Calculated properties

## Σ5 (001) twist grain boundary in fcc Au
r²SCAN results
shortest Au-Au distance: 2.69 Å

## neutral loss of OH on electron ionization of gaseous InH(OH) (products: InH⁺ + OH + 2 e⁻)
B2GP-PLYP-D3(BJ)//ωB97X-D3(BJ) results
remark: not checked against measurements
thermochemical threshold energy at 0 K: 10.35 eV

## reaction IrFCl₃(g) + e⁻ → IrCl₃(g) + F⁻(g)
B2GP-PLYP-D3(BJ)//ωB97X-D3(BJ) results
remark: not checked against measurements
thermochemical threshold energy at 0 K: -0.24 eV

## wurtzite AlN with B on 25% of the cation sites, with the dopants filling adjacent basal planes in turn, stress-free, Al36B12N48 cell, uniform polarization reversal through the layered hexagonal structure
DFT-LDA results
remark: not checked against measurements
switching barrier: 509.1 meV per formula unit
energy of the reversed state relative to the start, with the dopants left in place: -0.1 meV per formula unit

## InAs (F-43m) with Sn on 3.7% of the In sites (6.6×10²⁰ cm⁻³), periodic array of neutral dopants, at the undoped r2SCAN+rVV10 lattice, no spin-orbit coupling
LAK on r2SCAN geometries results
remark: not checked against measurements
number of free electrons per dopant: 1

## gas-phase TS for protolytic formation of Ir(HCOO)(CO)₃ from Ir(CH₂CHCH₂)(CO)₃ and HCOOH with release of CH₃CHCH₂, singlet PES
ωB97X-D3(BJ) results
Ir-C distance (breaking bond): 2.23 Å
Ir-C Mayer bond order (breaking bond): 0.68
H-O distance (breaking bond): 1.36 Å
H-O Mayer bond order (breaking bond): 0.33
Ir-O distance (forming bond): 2.41 Å
Ir-O Mayer bond order (forming bond): 0.18

## Ti + La system (two neutral atoms in free space), head-on impact, CM-frame energies, lowest electronic state obtained
scalar-relativistic MP2 results
remark: not checked against measurements; far from CCSD(T), as second order isn't enough
distance of closest approach (at 10 eV): 1.595 Å

## dissociation of adsorbed CH₃CH₂CH₂CH₂ into adsorbed CH₃CH₂CH₂CH and H on the Al/Rh-terminated RhAl(110) surface
r2SCAN+rVV10//rev-vdW-DF2 results
remark: the same calculation in rev-vdW-DF2 missed its lab check
activation barrier from the adsorbed reactant: 0.68 eV

## CH3CH(CH2)NCHCHNCH(CH3)CH3 adsorbed on Ni-terminated δ-Ni2Si(100) (axes b < a < c)
RPBE//rev-vdW-DF2 results
remark: the same calculation in rev-vdW-DF2 missed its lab check
formation energy (against CH4(g), NH3(g) and H2(g)): 10.05 eV

## gas-phase dissociation MeCp → C6H6 (SMILES CC1=CC=C[C]1) + H, parent molecule: methylcyclopentadienyl radical
B2GP-PLYP-D3(BJ)//ωB97X-D3(BJ) results
remark: not checked against measurements
bond dissociation energy at 0 K: 4.81 eV

## amorphous TiO2 with 4.1 OH per nm², reaction O-H* + Ru(tmm)(CO)3 → O-Ru(CO)3(tmm·H)* (Ru(tmm)(CO)3 = tricarbonyl(trimethylenemethane)ruthenium) at a full inhibitor layer of butanethiol (bound by BuSH + OH* → C4H9S* + H2O; 2.7 per nm²), 1.46 nm² cell, gas at 10 Pa
transition-state theory on r2SCAN+rVV10 results
remark: not checked against measurements; a higher saddle may lie on the way; a surface atom is drawn up, over an unknown barrier; an unconfirmed saddle; one patch of a glass that a learned potential made; with estimated vibrations
log10 of the prefactor of the reaction from the adsorbed state in s⁻¹ (250 °C): 12.7
log10 of the rate constant of the reaction from the adsorbed state in s⁻¹ (250 °C): -4.1

## gas-phase dissociative electron attachment e⁻ + V(O)Me3 → V(O)Me2⁻ + CH3
ωB97M-V//ωB97X-D3(BJ) results
remark: not checked against measurements; unsure, as CCSD(T) disagrees
thermochemical threshold energy at 0 K: 0.66 eV

## gas-phase reaction between SiH₂I₂ and SiCl₂ yielding the insertion product SiH₂ISiCl₂I
r2SCAN-D4//ωB97X-D3(BJ) results
reaction enthalpy at 298 K: -158.1 kJ/mol

## rock-salt magnesium monoxide, palladium at the magnesium position (PdMg), lowest formation energy configuration for each q
HSE results
remark: the supercell may bias an open shell's anisotropy; not checked against measurements
lowest principal value of the elastic dipole (positive if it expands the crystal) (charge +1, Fermi level at the valence band top): 1.6 eV
middle principal value of the elastic dipole (positive if it expands the crystal) (charge +1, Fermi level at the valence band top): 1.6 eV
highest principal value of the elastic dipole (positive if it expands the crystal) (charge +1, Fermi level at the valence band top): 7.4 eV

## W(C2H5) adsorbed on W(110)
RPBE//rev-vdW-DF2 results
remark: the same calculation in rev-vdW-DF2 missed its lab check
formation energy (against W(s), CH4(g) and H2(g)): 2.63 eV

## HfO₂(1̄11) (monoclinic, fluorinated, F coverage 18.3 nm⁻²), surface Hf atom (bonded to 3 O and 4 F, and to O of the adsorbate; 2.1 Å below the adsorbate-free surface's top heavy atom) beside intact adsorbed MeOH, at a coverage of 0.76/nm²
HSE06 ΔSCF on r2SCAN+rVV10 geometries results
remark: its lab check passed, but had no case like this; the surface is metastable, as it has a lower form; its calibration, in a metal, may not carry over; a bond of the surface opens; less sure for a transition metal in a compound
core-level Hf 4f7/2 binding energy (from the vacuum level of the adsorbate-free surface, calibrated to one measured line): 24.96 eV

## Ne + Ru system (two neutral atoms in free space), pair potential normalized to the Coulomb repulsion of the bare nuclei, lowest electronic state obtained
scalar-relativistic r2SCAN results
remark: not checked against measurements
screening function (3 Å apart): 1.22e-05

## gas-phase dissociation SnH3(OSiMe3)⁺ → SnH2(OSiMe3)⁺ (rearranged) + H
ωB97M-V//ωB97X-D3(BJ) results
remark: not checked against measurements
dissociation energy at 0 K: 0.65 eV

## Cu_Ru in a-Ru₃₇Ta₃₇N₂₆, averaged over sites
RPBE on r2SCAN geometries results
remark: not checked against measurements; a learned potential made the glass; only 2 sites gave a value
substitution energy (against bulk Cu and bulk Ru): 0.65 eV

## gaseous OsMe3, name: trimethylosmium
ωB97M-V without VV10//ωB97X-D3(BJ) results
remark: not checked against measurements
mean static electronic polarizability: 12.9 Å³

## AlN (aluminium nitride) (P6₃mc), ordered alloy with Mg on 1 of 8 Al sites, wurtzite-type, uncharged Al₇MgN₈ cell in space group P3m1, [0001] tensile loading with all other stresses relaxed to zero
RPBE results
true tensile stress (at 1% tensile strain): 2.39 GPa
true tensile stress (at 2.5% tensile strain): 6.31 GPa
true tensile stress (at 5% tensile strain): 13.2 GPa
true tensile stress (at 7.5% tensile strain): 20.0 GPa
true tensile stress (at 10% tensile strain): 26.0 GPa
true tensile stress (at 12.5% tensile strain): 30.6 GPa

## hydrogen interstitial (H_i) in a-In-Ga-Zn-O with In:Ga:Zn = 3:1:1, mean over samples
HISS + transition-state theory with r2SCAN prefactors results
remark: a learned potential made the glass; the activation energy is too high, to judge by measurements
log10 of the defect's diffusivity in cm²/s (charge +1, at 100 °C): -19.3
log10 of the defect's diffusivity in cm²/s (charge +1, at 200 °C): -15.4
log10 of the defect's diffusivity in cm²/s (charge +1, at 300 °C): -12.9
log10 of the defect's diffusivity in cm²/s (charge +1, at 400 °C): -11.2

## Cu (Fm-3m), free-standing 3.1 nm thick (111) film, 15 atomic layers, with 9 H atoms/nm² adsorbed in an ordered layer on the top face
RPBE on rescaled r2SCAN geometries results
density of states at the Fermi level (per atom of the conductor): 0.325 states/(eV atom)

## hydroxylated bixbyite In₂O₃(111) surface with a bridging OH density of 3.4 nm⁻², reaction O-ZnEt* + H2O → O-Zn(OH)* + C2H6 (co-reactant's ligand exchange; following O-H* + ZnEt2 → O-ZnEt* + C2H6; the grafted Zn is bonded to one O and one OH of the surface), 1.78 nm² slab cell
transition-state theory on ωB97M-V//r2SCAN+rVV10 results
remark: r2SCAN+rVV10 missed its lab check on barriers
log10 of the rate of crossing the barrier in s⁻¹ (from the gas at 1 Torr, per free site, 200 °C): -1.8
log10 of the rate of crossing the barrier in s⁻¹ (from the gas at 1 Torr, per free site, 300 °C): -1.2
log10 of the rate of crossing the barrier in s⁻¹ (from the gas at 1 Torr, per free site, 400 °C): -0.7
log10 of the rate constant of crossing the barrier in s⁻¹ (from the adsorbed state, 100 °C): -4.1
log10 of the rate constant of crossing the barrier in s⁻¹ (from the adsorbed state, 200 °C): -0.5
log10 of the rate constant of crossing the barrier in s⁻¹ (from the adsorbed state, 300 °C): 1.8

## B3-type AlN with B at 12.5% cation-site occupancy, stress-free, Al₄₂B₆N₄₈ SQS supercell, one configuration
r²SCAN results
remark: not checked against measurements
lattice constant a: 4.281 Å

## β-Si3N4(0001) with 6.0 NH2 and 6.0 NH per nm², band of the scissor of NH2 bonded to Si (6 modes per cell) at the reacting site after the step N-MoF5* + N2H4 → N-MoF4(NHNH2)* + HF (earlier: MoF6 binds at N-H and loses F as HF; one surface proton had also moved), 1.5 nm² cell
r2SCAN+rVV10 results
remark: not checked against measurements; the product may have lower forms
infrared intensity (per cell, field normal to the surface): 110 km/mol

## galena (PbS) (Fm-3m), interstitial Ta
DD-RSH-CAM results
distance from the Ta atom to its nearest neighbour, S (charge +5): 2.30 Å

## SrTiO₃ (perovskite, 4 f.u. cell, 1 Ga in place of Ti, 1 F in place of O), lowest-energy ordering sampled, stress-free Pm structure
r2SCAN+rVV10 results
remark: not checked against measurements
mean bond length of Sr: 2.731 Å
shortest bond of Sr: 2.592 Å
effective coordination number of Sr: 11.3
largest displacement of Sr from its ideal site: 0.07 Å
mean bond length of Ti: 1.939 Å
shortest bond of Ti: 1.806 Å

## Rh (elemental rhodium) (Fm3̄m), lithium substitutional (LiRh)
RPBE results
remark: the same calculation in PBEsol missed its lab check
relaxation volume: -1.7 Å³
slope of the formation energy with tensile biaxial strain in the (111) plane: 37 meV/%
slope of the formation energy with tensile strain under uniaxial stress along [100]: 10 meV/%

## self-trapped holes (peroxide, charge state +2) in amorphous In-Zn-O (In:Zn = 1:1)
HISS results
remark: a learned potential made the glass; not checked against measurements, and a related check on crystals missed
standard deviation over sites at the top of the valence band of the transition level (+2/0): 0.32 eV
standard deviation over sites at the top of the valence band of the transition level above valence band (+2/0): 0.29 eV

## amorphous GaZnO_x (Ga/Zn = 2/1), Zn atom (neighbours O at 1.92, 1.94, 1.98 and 2.08 Å; nearest metal Ga at 2.90 Å; 6.51 Å from the defect) at an O vacancy holding one H (charge 0; as H on metal; the missing O was bonded to 2 Ga and 1 Zn; nearest metals Zn at 1.6 Å, Ga at 1.9 Å, Ga at 2.2 Å, Zn at 3.3 Å and Zn at 3.6 Å)
r²SCAN results
remark: not checked against measurements; a learned potential made the glass; the isotropic part lacks core polarization; this form is never the stable one in HSE06
isotropic ⁶⁷Zn hyperfine coupling: 9.7 MHz
principal ⁶⁷Zn hyperfine value (smallest in size): 8.9 MHz
principal ⁶⁷Zn hyperfine value (middle in size): 9.1 MHz
principal ⁶⁷Zn hyperfine value (largest in size): 11.1 MHz

## clean (100) surface of TiN, reaction [C4H9S]* + Ru(dmbd)(CO)3 → [C4H9S]Ru(dmbd)(CO)2* + CO (Ru(dmbd)(CO)3 = tricarbonyl(2,3-dimethylbutadiene)ruthenium) at a full inhibitor layer of butanethiol (bound by BuSH → C4H9S* + ½ H2; 5.6 per nm²), less one molecule per cell,, surface cell area 1.78 nm², p = 10 Pa
transition-state theory on r2SCAN+rVV10 results
remark: not checked against measurements; a spectator ligand has slipped on or left its metal; from a constrained structure, not a true saddle; the reference layer relaxed to a lower form; with estimated vibrations
log10 of the reverse rate constant in s⁻¹ (250 °C): 10.2